Calculated properties

## an adlayer of N(CH3)2 on Al-terminated Al3Ta(110), 1.4 nm² cell
rev-vdW-DF2 results
remark: a forced packing, past saturation
work function Φ at 6.5 nm⁻²: 3.33 eV
mean Bader partial charge summed over each adsorbate, at 6.5 adsorbates per square nanometer: -0.88 e

## amorphous InGaZnO$_4$ with a low mass density of 5.24 g cm⁻³, O atom (bonded to 3 In and 1 Ga at 1.91 to 2.51 Å), defect-free, quenched sample 2
LAK on r2SCAN geometries results
remark: such values missed their lab check; a learned potential made the glass
¹⁷O quadrupole coupling C_Q (eQV_zz/h): 3.22 MHz

## fragmentation of surface-bound Mo(HF)NF$_4$ into surface-bound MoNF$_4$ and HF on the (001) face of beta-Mo$_2$N terminated by molybdenum and nitrogen
harmonic transition-state theory on rev-vdW-DF2 results
remark: this method missed its lab check on barriers
log10 of the forward rate coefficient in s⁻¹ at 200 °C: 10.6
log10 of the forward rate coefficient in s⁻¹ at 300 °C: 11.1
log10 of the forward rate coefficient in s⁻¹ at 400 °C: 11.4
log10 of the reverse reaction rate per site in s⁻¹ at unit coverages and 300 °C: -1.1

## Hf–O scission in HfO$_2$ by NH$_2$OH(aq) (attacking atom: O, cluster model: Hf(OH)$_3$-OHf(OH)$_3$), 3 further explicit waters, etchant at 1 mol/L, a path on which the metal first binds the new group
ωB97M-V/SMD//B3LYP-D4 results
remark: this method missed its lab check; includes the metal's uptake of water; the metal may hold too few waters; forms with a further bridge, which can be much lower, were left out
electronic energy of the product complex relative to the isolated reactants: -141.0 kJ mol⁻¹

## reaction Ir(EtCp)(cod)* → Ir(cyclo[C(CHCH3)CHCHCHCH])(cod)* + H* on Ir(111), cod: 1,5-cyclooctadiene
r2SCAN+rVV10//rev-vdW-DF2 results
remark: the same calculation in rev-vdW-DF2 missed its lab check
intrinsic activation energy of the surface step, from the adsorbed reactant: 0.43 eV
E$_{TS}$ relative to the gas-phase reactant: -1.22 eV

## dissociative ionization of gaseous Pt(C$_2$H$_4$)(CO)$_3$ by electron impact to give Pt(CO)$_3$ + C$_2$H$_4$⁺ + 2 e⁻
ωB97M-V//ωB97X-D3(BJ) results
remark: not checked against measurements
thermodynamic threshold (T = 0 K): 10.58 eV

## the gas-phase ion-pair formation e⁻ + In(OH)2 → In(OH)⁺ + OH⁻ + e⁻
r2SCAN-D4//ωB97X-D3(BJ) results
remark: not checked against measurements
thermodynamic threshold (T = 0 K): 9.21 eV

## zirconium silicate in I4$_1$/amd, No. 141, v$_{O}$, charge -1, spin 1/2, about Cs symmetry, nucleus: O with 1 Si at 1.61 Å and 2 Zr at 2.20 to 2.21 Å, 2.21 Å from the atom with the most spin, mean of 2 alike
DD-PBE0 on HSE06 geometries results
remark: the sign means little, as η is near 1
electric quadrupole interaction constant eQV_zz/h of O-17: -2.82 MHz

## the reaction Ru(PhEt)(chd)* → Ru(cyclo[C(CHCH3)CHCHCHCHCH])(chd)* + H* on Ru(0001), PhEt: ethylbenzene, chd: 1,3-cyclohexadiene
rev-vdW-DF2 results
remark: this method missed its lab check
intrinsic activation energy of the surface step, from the adsorbed reactant: 0.29 eV
E$_{TS}$ relative to the gas-phase reactant: -1.66 eV

## β-Si$_3$N$_4$(0001) with NH$_2$ and NH coverages of 6.0 and 6.0 nm⁻², band of the antisymmetric N-C stretch of CH3 bonded to N (mixed with the rock of CH3 bonded to N; one mode per cell) at the reacting site after the step N-H* + HfCp(NMe2)3 → N-Hf(C5H5)(NMe2)2* + HNMe2, 1.5 nm² cell
r2SCAN+rVV10 results
remark: such values missed their lab check in r2SCAN+rVV10; the product may have lower forms
harmonic vibrational wavenumber ν̃: 1163 cm^-1

## reactant complex of the gas-phase reaction HfCpCl3 + SiF(OSiH3)3 → HfCpCl2F + SiCl(OSiH3)3, singlet; second reactant: a molecular model of a fluoride; surface modeled: silica
ωB97X-D3(BJ) results
r(Hf–Cl) of the scissile bond: 2.41 Å
Hf-Cl Mayer bond order (bond broken by the reaction): 0.95
r(Si–F) of the scissile bond: 1.64 Å
Si-F Mayer bond order (bond broken by the reaction): 0.91
r(Hf–F) for the bond made in the reaction: 2.43 Å
bond order (Mayer) of the Hf–F bond formed on going from reactants to products: 0.15

## corundum (alumina), Cl$_{O}$-H$_{i}$ associate, charge +2, C1 symmetry
HSE06 at r2SCAN's lattice results
bond length r(H–O) in the defect centre: 0.983 Å
H···A distance (A = nearest acceptor faced by the defect H, here O): 1.733 Å

## (10$\bar{1}$0) 180° domain wall in wurtzite Al$_{0.667}$Sc$_{0.333}$N, the zigzag inversion boundary IDB*, one random arrangement of 216 sites
HSE06 on r2SCAN+rVV10 geometries results
remark: not checked against measurements
σ$_{DW}$: 159 mJ/m²
mean domain-wall motion barrier (rigid planar wall, one step): 338 mJ/m²

## SiF$_2$Br → SiFBr + F (gas phase)
PBE0-D3(BJ)//ωB97X-D3(BJ) results
remark: not checked against measurements
D_0: 4.60 eV

## the gas-phase ion-pair formation e⁻ + n-Si4H10 → Si2H5⁺ + Si2H5⁻ + e⁻, parent molecule: tetrasilane
B2GP-PLYP-D3(BJ)//ωB97X-D3(BJ) results
remark: not checked against measurements
thermodynamic threshold (T = 0 K): 8.99 eV

## NiSi(010) (clean surface, Pnma indexing, b = shortest axis), Ga atom (bonded to 3 C, and to 2 Ni of the surface) of intact adsorbed GaMe3, coverage 0.89 per nm²
r2SCAN on r2SCAN+rVV10 geometries results
remark: the thin slab distorts; the surface is metastable, as it has a lower form; at best metastable, as a reacted form is lower
ground-state Bader charge of Ga: 1.08 e
QTAIM charge of Ga in the presence of the core hole, including the hole's charge: 1.16 e
increase in the adsorbate's Bader electron population with the core hole (an overestimate of the charge transfer): 0.74

## a single Ga adatom on bare Si(100), with buckled dimers (p(2×2))
r2SCAN+rVV10 results
remark: this method missed its lab check on barriers; may depend on the cell and k-mesh
minimum activation energy for surface diffusion by hopping: 0.433 eV
surface migration energy by the hopping mechanism, second easiest direction: 0.525 eV

## CHCHCHCCO* dissociation into CHCHCH* and CCO* on Cu(111)
r2SCAN+rVV10//rev-vdW-DF2 results
remark: the same calculation in rev-vdW-DF2 missed its lab check
intrinsic activation energy of the surface step, from the adsorbed reactant: 0.78 eV

## the aqueous cleavage of the Ge-Si bond of Ge(OH)2F-SiH3 (a cluster model of SiGe) by HF2⁻, 3 further explicit waters, etchant at 1 mol/L, associative path
ωB97M-V/SMD//B3LYP-D4 results
remark: this method missed its lab check; B3LYP-D4 and ωB97M-V disagree, so the saddle may be misplaced; ωB97M-V's barriers for Ge and SiGe are far above those from measured etch rates
ΔG‡(25 °C, largest rise from reactants or any earlier minimum): 152.3 kJ mol⁻¹
decadic logarithm of the Eyring–Polanyi rate per bond in s⁻¹ at 25 °C with etchant at 1 mol dm⁻³: -13.9
Eyring log(k$_2$/M⁻¹ s⁻¹) per bond at 25 °C and infinite dilution: -13.9

## indium-doped AlN, rocksalt phase, doping level 25% of cation sites, stress-free, one quasi-random Al36In12N48 cell
r2SCAN results
remark: the same calculation in r2SCAN+rVV10 missed its lab check
energy referenced to the wurtzite polymorph: 563.8 meV per formula unit

## amorphous oxide with a metal composition of In:Ga:Zn = 2:3:1, O atom (of a hydroxyl; neighbours Ga at 2.02 Å (which has 5 O), Ga at 2.06 Å (5 O), Zn at 2.06 Å (5 O); H at 0.985 Å; 0.98 Å from the defect) at interstitial H (charge +1; as a hydroxyl; nearest metals Ga at 2.6 Å, Zn at 2.6 Å, Ga at 2.6 Å, Ga at 2.9 Å and Ga at 3.3 Å)
r2SCAN ΔSCF results
remark: a learned potential made the glass; without the cell's charged background, about 0.2 eV higher per unit of positive charge
O 1s XPS binding energy shift vs. the mean over O atoms in the defect-free film: 1.55 eV

## gas-phase reaction LuH3 → LuH2 + H
PBE0-D3(BJ) results
interatomic distance from lutetium to the hydrogen atom of the leaving ligand in the reactant: 1.938 Å
total Mayer-Wiberg bond order to the leaving ligand: 0.80
relaxed bond force constant k$_{relaxed}$ for the bond that dissociates: 130 N/m
net Bader charge on the leaving group in the reactant: -0.66 e
non-ZPE-corrected dissociation energy to fragments in their unrelaxed geometries: 294 kJ mol⁻¹

## amorphous oxide with a metal composition of In:Ga:Zn = 1:4:1, O vacancy (charge +1; the missing O was bonded to 1 In and 2 Ga; nearest metals Ga at 1.5 Å, Ga at 1.8 Å, In at 2.2 Å, Ga at 3.4 Å and In at 3.4 Å)
r2SCAN results
remark: not checked against measurements; a learned potential made the glass; this form is never the stable one in HSE06
rms EPR linewidth ΔB$_{rms}$ (whole pattern, In, Ga and H hyperfine structure): 49.5 mT
standard deviation of the full EPR spectrum due to In, Ga and H hyperfine splittings excluding the largest-contributing nucleus: 32.6 mT
participation ratio P of the spin distribution (~170-atom cell, whole cell = 1): 0.047

## am-In$_2$O$_3$, In atom (with a share of the trapped electrons; neighbours O at 2.12, 2.17, 2.23 and 2.30 Å; nearest metal In at 3.02 Å; 2.59 Å from the defect) at interstitial H (charge -1; as a hydroxyl; nearest metals In at 2.6 Å, In at 2.7 Å, In at 2.7 Å, In at 2.8 Å and In at 2.9 Å)
LAK on r2SCAN geometries results
remark: such values missed their lab check, which had only other elements; a learned potential made the glass; it may ionize in a larger cell; metals trap two of the electrons, and in HSE06 such forms are almost never as stable as charge +1
¹¹⁵In quadrupolar coupling constant C_Q: -215 MHz
EFG asymmetry parameter η: 0.57